Calculated properties

gaseous BClBr⁺, singlet, cation of: bromochloroboron by ωB97X-D3(BJ) -> zero-point energy 0.153 eV
surface reaction H2O(ads) + F(ads) → HF(ads) + OH(ads) on Mo(110) bearing 10.7 preadsorbed F per nm², 1.12 nm² cell by harmonic transition-state theory on RPBE//rev-vdW-DF2 (remark: an adsorbed state may be short-lived; the layer has a lower arrangement that the search missed; the layer rearranges into a higher form than its reference, and a lower one may exist) -> log10 of the backward rate constant in s⁻¹ (300 °C, per site at unit coverages) 12.3
clean TiN(100), reaction Ru(EtCp)2 → C14H17Ru* + H* (by C-H scission, on the surface's metal atoms; Ru(EtCp)2 = bis(ethylcyclopentadienyl)ruthenium) at a full inhibitor layer of butylphosphonic acid (bound by BuPO3H2 → PC4H10O3* + ½ H2; 5.6 per nm²), 1.78 nm² cell, gas at 10 Pa by transition-state theory on optB88-vdW//r2SCAN+rVV10 (remark: not checked against measurements; a surface atom is drawn up, over an unknown barrier; from a constrained structure, not a true saddle; its electronic state is in doubt; with estimated vibrations) -> log10 of the rate constant of the reaction from the adsorbed state in s⁻¹ (250 °C) -79.8
amorphous SiO2 with 4.1×10¹⁴ OH/cm², tricarbonyl(2,3-dimethylbutadiene)ruthenium adsorbed on a full inhibitor layer of acetic acid (bound by AcOH + OH* → C2H3O2* + H2O; 3.4 per nm²), 1.45 nm² cell by transition-state theory on r2SCAN+rVV10 (remark: not checked against measurements; one patch of a glass that a learned potential made; the slab has a lower form; with estimated vibrations) -> Arrhenius activation energy of molecular desorption (250 °C) 0.67 eV, log10 of the prefactor of molecular desorption in s⁻¹ (250 °C) 18.4, log10 of the rate constant of molecular desorption in s⁻¹ (150 °C) 10.5, log10 of the rate constant of molecular desorption in s⁻¹ (250 °C) 12.0, log10 of the rate constant of molecular desorption in s⁻¹ (350 °C) 13.0
the gas-phase protolysis NbF5 + HN(CH3)2 → Nb(N(CH3)2)F4 + HF by PBE0-D3(BJ)//ωB97X-D3(BJ) (remark: the same calculation in ωB97M-V missed its lab check on activation energies) -> activation enthalpy at 298 K (from separated reactants, singlet path) 37.4 kJ/mol
a-InGaZnO4 at a low density of 5.24 g/cm³, O atom (bonded to 2 In and 2 Zn; 2.77 Å from the defect) at an O vacancy holding two H (charge 0; as two H on metals; the missing O was bonded to 2 In and 2 Zn; nearest metals Zn at 2.1 Å, In at 2.2 Å, Zn at 2.6 Å, In at 3.2 Å and Ga at 3.4 Å) by r2SCAN (remark: such values missed their lab check; a learned potential made the glass; includes a lasting rearrangement of the glass) -> quadrupole coupling C_Q of ¹⁷O 2.44 MHz, field-gradient asymmetry η 0.27
reaction RhF6(g) + (CH3)3CNH2(g) → Rh(s) + CH3CCH(g) + HCN(g) + 6 HF(g) by ωB97M-V with measured sublimation enthalpies (remark: this method missed its lab check) -> reaction enthalpy at 298 K -5.72 eV
NH group replacing one S atom in a suspended 1T-HfS2 monolayer by r2SCAN+rVV10 (remark: not checked against measurements) -> formation energy when neutral (from N2 gas, H2 gas and α-S) 0.01 eV
adatom of Se on the Se face on free-standing monolayer WSSe (Janus 2H) by rev-vdW-DF2 (remark: not checked against measurements) -> formation energy when neutral (from solid Se) 1.46 eV
the reaction CCHCHCHO* + O* → CCHCHCO* + OH* on W(110) by RPBE//rev-vdW-DF2 -> activation barrier from the separately adsorbed reactants 1.58 eV
SrCu2Si2 [I4/mmm] by r2SCAN with spin–orbit coupling (remark: not checked against measurements) -> squared Drude plasma energy (along a) 29.6 eV², squared Drude plasma energy (along c) 42.2 eV²
monoclinic β-Ga2O3 (C2/m) with 8.33% of the Ga atoms replaced by Mo (3.2×10²¹ cm⁻³), periodic array of neutral dopants, site beside 6 O, at the undoped r2SCAN lattice, no spin-orbit coupling by TASK on r2SCAN geometries (remark: not checked against measurements; other states lie between the host-like edges) -> theoretical gap between the doped cell's filled and empty bands (at the sampled k-points) 1.320 eV
single Mo adatom on Si(100)-(2×1), with one NH2 and one H on each dimer, and every NH2 on the same side of the row, including any reaction with the surface by PBEsol (remark: the same calculation in r2SCAN+rVV10 missed its lab check; may include a change of the surface itself; an atom lies within the surface; it reacts with the surface, and a lower structure may well be missing) -> binding energy against the free atom (positive if bound) 4.77 eV
Si3Ge:P (host space group P-4m2, [P] = 1.9×10²⁰ cm⁻³, 1.56% of Ge sites), ordered alloy, periodic array of neutral dopants, at the undoped r2SCAN lattice, site symmetry -42m by r2SCAN (remark: not checked against measurements) -> mean nearest-neighbor distance of P 2.350 Å, displacement of P from the lattice site 0.00 Å, mean nearest-neighbor distance of the replaced atom in the undoped host 2.396 Å
polar orthorhombic (Pca21) ZrO2 with Ti on 6.25% of the cation sites, (111) film at 0% biaxial strain, one quasi-random Zr30Ti2O64 cell, uniform polarization reversal through the tetragonal structure by LDA (remark: not checked against measurements) -> switching barrier 37.5 meV per formula unit, energy of the reversed state relative to the start, with the dopants left in place 2.5 meV per formula unit, spontaneous polarization (half the charge switched along c) 56.9 μC/cm²
Ti2AlC [P6_3/mmc, No. 194], B bound to the Al vacancy, B next to 4 Al and 4 Ti by r2SCAN (remark: not checked against measurements) -> binding energy of interstitial B to the vacancy (positive if they attract, without zero-point energy) 0.89 eV, binding energy of interstitial B to the vacancy (positive if they attract, with zero-point energy) 0.92 eV